{"formula": "MgO (magnesium oxide)", "sg": "Fm-3m", "case": "shear plane (111), shear direction [1-10], remaining stresses zero", "xc": "DFT (r2SCAN)", "remark": "past the first instability in r2SCAN", "minimum Mg–O distance at maximum stress among atoms that are neighbors in the unstrained crystal [Å]": 1.96, "maximum Mg–O bond length at peak stress (bonds as defined in the unstrained crystal) [Å]": 2.46}